Simulation summary

ScNbRuRh in F-43m
functional: r²SCAN+D3(BJ)-ATM
density of states within about 0.2 eV of the Fermi level: 0.784 states/eV per atom
mean Fermi velocity: 3.337 10⁵ m/s

BiMgZn in C2/m
functional: vdW-DF3-opt2
density of states within about 0.2 eV of the Fermi level: 0.263 states/eV per atom

Mg4Zr5 in I4/mmm
functional: vdW-DF3-opt1
density of states within about 0.2 eV of the Fermi level: 1.083 states/eV per atom

BaLa3 in P4/mmm, (110) surface plane, 5.2 Å slab
functional: r2SCAN meta-GGA
density of states within about 0.2 eV of the Fermi level: 1.673 states/eV per atom

AgCuLa2 in Pmn2_1
functional: DFT (PBEsol)
density of states within about 0.2 eV of the Fermi level: 0.838 states/eV per atom
shear modulus (Hill average): 14.12 GPa
Young's modulus (Hill average): 39.06 GPa
Poisson's ratio (Hill average): 0.383
longitudinal speed of sound in a polycrystal: 3.195 km/s
transverse speed of sound in a polycrystal: 1.390 km/s

CMo2Pt in P-3m1, (10-10) surface plane, 10.0 Å slab
functional: DFT (PBEsol)
density of states within about 0.2 eV of the Fermi level: 0.717 states/eV per atom

GaSc3 in P6_3/mmc, (10-10) surface plane, 10.7 Å slab
functional: vdW-DF
density of states within about 0.2 eV of the Fermi level: 1.585 states/eV per atom

B4CaV in P6/mmm, (11-20) surface plane, 9.1 Å slab
functional: HSE06 hybrid DFT
density of states within about 0.2 eV of the Fermi level: 0.179 states/eV per atom

In2Ni2Sr, (001) film, ~10 Å thick, indexed on the ordered crystal's axes, outermost In replaced by Tl
functional: HSE06 hybrid DFT
remark: doubtful
density of states within about 0.2 eV of the Fermi level: 0.494 states/eV per atom

wilkmanite (trinickel tetraselenide), (001) surface plane, 15.8 Å slab
functional: r2SCAN meta-GGA
density of states within about 0.2 eV of the Fermi level: 0.636 states/eV per atom

Al4IrNi2Rh, (11-20) film, parent-cubic {110} orientation, thickness of about 8 Å, with replacement of the outermost aluminum by gallium
functional: N12
density of states within about 0.2 eV of the Fermi level: 0.459 states/eV per atom

Si2TaZr2 in P4/mbm, (100) surface plane, 6.8 Å slab
functional: r²SCAN+SOC
density of states within about 0.2 eV of the Fermi level: 0.936 states/eV per atom

GaPd2Y in Pnma, (100) surface plane, 7.3 Å slab
functional: r²SCAN+D3(BJ)-ATM
remark: doubtful
density of states within about 0.2 eV of the Fermi level: 0.598 states/eV per atom

Ir2SiZr, (001) film, ~10 Å thick, indexed on the ordered crystal's axes, outermost Ir replaced by Ru
functional: DFT (PBEsol)
density of states within about 0.2 eV of the Fermi level: 0.794 states/eV per atom

ordered Ba0.5Sr0.5 in I4_1/amd
functional: HSE06 hybrid DFT
density of states within about 0.2 eV of the Fermi level: 0.880 states/eV per atom

As2Ir2Sr in I4/mmm
functional: HSE06 hybrid DFT
density of states within about 0.2 eV of the Fermi level: 0.341 states/eV per atom

Ag4BaSb2 in P4_2/mnm, (100) surface plane, 12.7 Å slab
functional: r2SCAN meta-GGA
density of states within about 0.2 eV of the Fermi level: 0.268 states/eV per atom

BiPd7Te2 in I4/mmm, (100) surface plane, 6.5 Å slab
functional: HSE06 hybrid DFT
remark: doubtful
density of states within about 0.2 eV of the Fermi level: 0.427 states/eV per atom

In2Rh in Fm-3m
functional: WC+SOC
density of states within about 0.2 eV of the Fermi level: 0.526 states/eV per atom
mean Fermi velocity: 8.204 10⁵ m/s

Ta2TiW8, (001) film, ~14 Å thick, indexed on the ordered crystal's axes, outermost W replaced by Nb
functional: r2SCAN meta-GGA
density of states within about 0.2 eV of the Fermi level: 0.685 states/eV per atom

HfNbPd in P4/nmm
functional: DFT (PBEsol)
density of states within about 0.2 eV of the Fermi level: 0.716 states/eV per atom
shear modulus (Hill average): 56.41 GPa
Young's modulus (Hill average): 151.6 GPa
elastic constant C11: 222.5 GPa
elastic constant C12: 124.2 GPa
elastic constant C13: 125.0 GPa

AuCu4 in Immm, (010) surface plane, 7.1 Å slab
functional: HSE06 hybrid DFT
density of states within about 0.2 eV of the Fermi level: 0.257 states/eV per atom

AgCuNiSn in Ama2, (010) surface plane, 8.9 Å slab
functional: HSEsol
remark: doubtful
density of states within about 0.2 eV of the Fermi level: 0.341 states/eV per atom

BaCaSb in P4/nmm, (100) surface plane, 9.9 Å slab
functional: r2SCAN meta-GGA
density of states within about 0.2 eV of the Fermi level: 0.980 states/eV per atom

Ba2SnGe in Amm2, (010) surface, 7.7 Å film
functional: MGGAC
density of states within about 0.2 eV of the Fermi level: 0.880 states/eV per atom

In5Al in Cmmm, (010) surface, 13.2 Å film
functional: HSEsol
remark: doubtful
density of states within about 0.2 eV of the Fermi level: 0.373 states/eV per atom

PtSrZn in Pnma, (010) surface plane, 6.7 Å slab
functional: r2SCAN meta-GGA
density of states within about 0.2 eV of the Fermi level: 0.343 states/eV per atom

CoF4Rb2 in I4/mmm
functional: BLYP
density of states within about 0.2 eV of the Fermi level: 0.797 states/eV per atom
spin polarisation near the Fermi level: -100 %
largest spin moment on one atom: 2.640 μB

Al3Pt2Rh in P4/mmm, (110) surface plane, 4.1 Å slab
functional: HSE06 hybrid DFT
density of states within about 0.2 eV of the Fermi level: 0.424 states/eV per atom

Rh8Sn in I4/mmm, (100) surface plane, 8.1 Å slab
functional: HSE06 hybrid DFT
density of states within about 0.2 eV of the Fermi level: 0.996 states/eV per atom

NiTeS in P3m1
functional: rVV10
density of states within about 0.2 eV of the Fermi level: 0.474 states/eV per atom
mean Fermi velocity: 4.733 10⁵ m/s

NiNbP2 in P63/mmc, (11-20) surface, 8.4 Å film
functional: r²SCAN+rVV10
density of states within about 0.2 eV of the Fermi level: 0.404 states/eV per atom